DFT results

Calculations on the C_{P}–C_{P} complex in InP (charge +1, spin 1/2, about Cs symmetry, nucleus: In with 1 C at 2.35 Å, 2 P at 2.61 Å and 1 In at 3.08 Å, 3.75 Å from the atom with the most spin) with DD-PBE0 on HSE06 geometries (remark: this charge is never the stable one; the isotropic part lacks core polarization) yield an isotropic hyperfine coupling constant a_iso for ¹¹⁵In of 910 MHz and an anisotropic ¹¹⁵In hyperfine interaction constant b (A∥ = a + 2b) of 26.6 MHz.